Calculated properties

HSE06 run on monoclinic hafnia, complex of tungsten substituting for hafnium and barium substituting for hafnium (W_Hf–Ba_Hf), lowest-energy structure taken separately for each charge (remark: the supercell may bias an open shell's anisotropy; its two charges lie on unlike sites or axes; it may have changed its form; not checked against measurements) finished: ε(-1/-2) − E_VBM at -2% biaxial (001) strain = 4.173 eV